According to r²SCAN+rVV10, BaGaBi3 [Pmn21] has an unscreened plasma energy of the conduction electrons of 3.00 eV, a smallest principal value of unscreened ħω_p of 2.67 eV, a lowest plasmon frequency of 10.96 eV, a plasmonic quality factor −ε1/ε2 at 633 nm of 0.01, a solar energy absorption of an opaque layer of 43 % and a visible transmittance T_vis at a film thickness of 10 nm of 27 %.
At the r2SCAN level, SrCa2F7 [C2/m, no. 12] shows a bulk-to-shear modulus ratio of 2.59, a longitudinal sound velocity vL of 5.63 km/s, a shear-wave speed cs of 2.85 km/s, an average acoustic velocity of 3.19 km/s, a T_Debye of 388 K and a κL,min of 1.1 W/(m K).
At the r²SCAN shifted to the HSE06 gap level, Na2Mn(NH2)4 [P21/c, no. 14] shows a photon energy hν at the 1 per micron onset of direct absorption of 3.09 eV, a calculated optical absorption onset relative to Eg of 0.15 eV, a photon energy hν at the 10 per micron onset of direct absorption of 5.21 eV, a 589 nm absorption coefficient due to k-conserving transitions of 0.00 per μm and a limiting efficiency of a 0.5-micrometre-thick solar cell based on the direct absorption spectrum of 3.7 %.
At the r2SCAN level, Mg4NbRh5 [P4/mmm, no. 123] shows a real dielectric function ε1(633 nm) of -1.8 and an ε2 at 633 nm of 17.
At the r²SCAN+rVV10 level, AgTeS [P1] shows a S 3p PDOS per atom integrated over occupied states of 4.6 and a normalized first moment of the occupied S 3p projected density of states about the VBM of -3.62 eV.
According to r²SCAN+U, Cs2CrF6 [Fm-3m, no. 225] has an effective DOS Nv (T = 300 K) of 1.4e+21 per cm³, a VB1–VB2 splitting in the spin channel of the VBM of 0.00 eV and a magnitude of the VBM offset between spin channels of 1.66 eV.
According to r2SCAN, ZrTiCr4 [F-43m] has an interband part of Im ε(ω) at a photon energy of 0.5 eV of 53, an interband part of Im ε(ω) at a photon energy of 0.75 eV of 57, an interband part of Im ε(ω) at a photon energy of 1 eV of 50, an interband part of Im ε(ω) at a photon energy of 1.25 eV of 49, an interband part of Im ε(ω) at a photon energy of 1.5 eV of 39 and an interband part of Im ε(ω) at a photon energy of 2 eV of 32.
At the r2SCAN level, MnIrPdAl [I-4m2, no. 119] shows a Mn spin moment magnitude (with SOC) of 3.88 μ_B.
At the r²SCAN+rVV10 level, Cs2YGaI6 [Fm-3m] shows a Cs 5p PDOS per atom integrated over occupied states of 6.0, a normalized first moment of the occupied Cs 5p projected density of states about the VBM of -8.31 eV, an Y 4d PDOS per atom integrated over occupied states of 1.8, a Ga 4s PDOS per atom integrated over occupied states of 1.9, a normalized first moment of the occupied Ga 4s projected density of states about the VBM of -3.30 eV and a Ga 4p PDOS per atom integrated over occupied states of 1.2.
According to r2SCAN, RuIrZnGe [F-43m, no. 216] has a plasma frequency ωp of 6.58 eV, a Fermi velocity vF (rms) of 9.30 ×10⁵ m/s and a λ × ρ0 of 10.8 ×10⁻¹⁶ Ω m².
At the r2SCAN level, Ca2Zn6Al [P-3m1, no. 164] shows a shear modulus of 13.3 GPa, a Young's modulus of 37.3 GPa, a transverse contraction ratio of 0.40, a ρ of 4.99 g cm⁻³, a modulus of hydrostatic compression of 62.3 GPa and a universal anisotropy index (5G_V/GR + KV/KR − 6) of 53.
According to r²SCAN+rVV10, K2AgAuS2 [C2/m] has an energy separation between the two highest valence bands of 0.21 eV.
At the r2SCAN level, Mg2Ag3Zn [Cmmm, no. 65] shows an interband part of Im ε(ω) at a photon energy of 0.5 eV of 85, an interband part of Im ε(ω) at a photon energy of 0.75 eV of 32, an interband part of Im ε(ω) at a photon energy of 1 eV of 12, an interband part of Im ε(ω) at a photon energy of 1.25 eV of 5.6, an interband part of Im ε(ω) at a photon energy of 1.5 eV of 4.2 and an interband part of Im ε(ω) at a photon energy of 2 eV of 8.7.
According to r²SCAN+U+rVV10, NiTc2O8 [C2/m, no. 12] has a VB1–VB2 splitting in the spin channel of the VBM of 0.01 eV.
At the HSE06 level, C15H16ClNO2S [P-1, no. 2] shows a calculated minimum direct energy gap of 4.45 eV and a calculated band gap including spin-orbit coupling of 4.45 eV.
According to r²SCAN+U, BaMnNpO5 [C2/c, no. 15] has a m*_DOS (electrons) of 1.5 mₑ, a conduction band effective density of states Nc at 300 K of 4.8e+19 per cm³, an E(next same-spin CB) − E(lowest CB) of 0.08 eV, a separation between Ec↑ and Ec↓ of 0.38 eV, a mh* of 2.6 mₑ and a hole density-of-states effective mass of 2.1 mₑ.
According to r2SCAN, Ba2Zn2(PO4)2(TeO3) [P21/c] has a nearest-neighbour bond length d(P–O) of 1.53 angstrom, a nearest-neighbour bond length d(Te–O) of 1.83 angstrom, a nearest-neighbour bond length d(Zn–O) of 1.91 angstrom and a nearest-neighbour bond length d(Ba–O) of 2.62 angstrom.
At the r²SCAN+U level, BaV2SbO8 [P-3] shows a volume per atom of 15.4 Å³/atom.
At the r2SCAN level, La2Pt3ZnGa4 [P-4m2] shows a D(EF) of 0.59 per eV per atom.
At the r2SCAN level, MgZrCu4 [F-43m, no. 216] shows a K0 of 128 GPa.
According to r2SCAN, TbZnSn2 [P4/nmm, no. 129] has a σ_abs/V for a small spherical nanoparticle in water at λ = 400–700 nm of 11 μm²/μm³ and a σ_abs/V for a small spherical nanoparticle in water at λ = 700–1350 nm of 6.2 μm²/μm³.
At the r²SCAN+rVV10 shifted to the HSE06 gap level, K2TeS4 [C2/m] shows a calculated optical absorption onset relative to Eg of 0.04 eV, a photon energy hν at the 10 per micron onset of direct absorption of 2.69 eV, a 589 nm absorption coefficient due to k-conserving transitions of 0.00 per μm and a limiting efficiency of a 0.5-micrometre-thick solar cell based on the direct absorption spectrum of 13.0 %.
At the r2SCAN level, Sm11Ni4In9 [Cmmm, no. 65] shows a worst-axis resistivity scaling figure of merit ρ0 × λ of 55.9 ×10⁻¹⁶ Ω m².
At the r²SCAN+rVV10 level, Rb4Ac3PuTe8 [R-3m, no. 166] shows an electric field gradient Vzz at Ac of 6.22 ×10²¹ V/m² and an asymmetry parameter η of the Ac EFG tensor of 0.39.